DFT results

r²SCAN+rVV10 predicts that an N atom (bonded to 2 H and C, and to Si of the surface) of intact adsorbed tBuNH2 on p(2×2) asymmetric-dimer reconstruction of clean Si(100) (adsorption density 0.85 nm⁻²) has a distance from N to its nearest bonded H neighbour of 1.02 Å, a distance from N to its farthest bonded H neighbor of 1.03 Å, a d_N-C of 1.53 Å, a d(N–Si_surf) of 1.95 Å and a vertical distance above the highest heavy atom of the adsorbate-free surface of 1.3 Å.

r²SCAN+rVV10 gives a surface N atom (bonded to 2 H and Al, and to Al of the adsorbate; donating 2 H bonds to N; level with the adsorbate-free surface's top heavy atom) beside the adsorbed product of the step N-AlMeCl* + NH3 → N-AlCl(NH2)* + CH4 (earlier: AlMe2Cl monomer binds at N-H and loses Me as CH4) on AlN(101̄0) with one NH₂ on each surface Al atom and one H on each surface N atom (adsorption density 1.08 nm⁻²) (remark: the product may have lower forms) a distance from N to its nearest bonded H neighbour of 1.02 Å, a distance from N to its farthest bonded H neighbor of 1.03 Å, a d_N-Al of 1.89 Å, a nitrogen–aluminum bond distance to the adsorbate of 1.92 Å and a shortest donated H···N hydrogen-bond length of 2.17 Å.

r²SCAN+rVV10 gives a surface N atom (bonded to 2 H and Si, and to Hf of the adsorbate; donating 2 H bonds to N; level with the adsorbate-free surface's top heavy atom) beside intact adsorbed HfI4 on β-Si₃N₄(0001) (6.0 NH₂/nm², 6.0 NH/nm²) (adsorption density 0.67 nm⁻²) a distance from N to its nearest bonded H neighbour of 1.04 Å, a distance from N to its farthest bonded H neighbor of 1.05 Å, a d_N-Si of 1.82 Å, a nitrogen–hafnium bond distance to the adsorbate of 2.20 Å and a shortest donated H···N hydrogen-bond length of 1.84 Å.

r²SCAN+rVV10 gives an N atom (in a molecule with no bond to the surface; bonded to 2 H and N; accepting 2 H bonds from O; one of 2 alike) of intact adsorbed N2H4 on a-SiO₂ with OH coverage of 4.1 nm⁻² (adsorption density 0.69 nm⁻²) (remark: one small patch, and a learned potential made the glass; the surface is metastable, as it has a lower form) a distance from N to its nearest bonded H neighbour of 1.01 Å, a distance from N to its farthest bonded H neighbor of 1.02 Å, a bond length d(N-N) of 1.43 Å, a minimum H···A hydrogen-bond distance with this atom as acceptor A and O as donor of 1.76 Å and a vertical distance above the highest heavy atom of the adsorbate-free surface of 0.5 Å.